Calculated properties

formula	case	functional	remark	optical dielectric constant normal to the c-axis	high-frequency dielectric constant parallel to the c axis
wurtzite AlN with Mg on 16.7% of the cation sites and Zr on 16.7% of the cation sites	(0001) film at +1% biaxial strain, one quasi-random Al32Mg8Zr8N48 cell	r²SCAN	the same calculation in r2SCAN+rVV10 missed its lab check	4.92	5.14
wurtzite AlN:Y with 8.33% cation substitution and Y columns running along the c axis	stress-free, Al44Y4N48 cell	HSE06	the same calculation in r2SCAN+rVV10 missed its lab check	4.37	4.46
wurtzite GaN containing 16.7 at.% yttrium relative to total cations	(0001) film at +1% biaxial strain, one quasi-random Ga40Y8N48 cell	r²SCAN+rVV10	this method missed its lab check	5.82	5.87
Ca and Si co-doped wurtzite AlN (8.33% and 8.33% of cation sites, respectively)	stress-free, one quasi-random Al40Ca4Si4N48 cell	GGA-PBEsol	the same calculation in r2SCAN+rVV10 missed its lab check	4.73	4.94
Be and Hf co-doped wurtzite AlN (4.17% and 4.17% of cation sites, respectively)	stress-free, one quasi-random Al44Be2Hf2N48 cell	HSE06	the same calculation in r2SCAN+rVV10 missed its lab check	4.26	4.46
Mg and Si co-doped wurtzite AlN (8.33% and 8.33% of cation sites, respectively)	(0001) film at -2% biaxial strain, one quasi-random Al40Mg4Si4N48 cell	r²SCAN+rVV10	this method missed its lab check	4.17	4.42
wurtzite AlN containing 33.3 at.% lanthanum relative to total cations	(0001) film at +3% biaxial strain, one quasi-random Al32La16N48 cell	r²SCAN	the same calculation in r2SCAN+rVV10 missed its lab check	5.91	5.86
wurtzite AlN with In on 16.7% of the cation sites	(0001) film at -2% biaxial strain, one quasi-random Al40In8N48 cell	r²SCAN+rVV10	this method missed its lab check	4.52	4.79
Zn and Ti co-doped wurtzite AlN (16.7% and 16.7% of cation sites, respectively)	(0001) film at -1% biaxial strain, one quasi-random Al32Zn8Ti8N48 cell	r²SCAN	the same calculation in r2SCAN+rVV10 missed its lab check	5.26	5.55
wurtzite Zn₀.₆₇Mg₀.₃₃O containing 4.17 at.% calcium relative to total cations	stress-free, one quasi-random Zn30Mg16Ca2O48 cell	GGA-PBEsol	the same calculation in r2SCAN+rVV10 missed its lab check	4.03	4.12
Ga and Lu co-doped wurtzite AlN (4.17% and 4.17% of cation sites, respectively)	stress-free, one quasi-random Al44Ga2Lu2N48 cell	LDA	the same calculation in r2SCAN+rVV10 missed its lab check	4.63	4.84
Sc-substituted wurtzite ZnO (cation-site fraction 4.17%) with compensating cation vacancies (cation-site fraction 2.08%)	stress-free, one quasi-random Zn45Sc2O48 cell	LDA	the same calculation in r2SCAN+rVV10 missed its lab check	4.81	4.87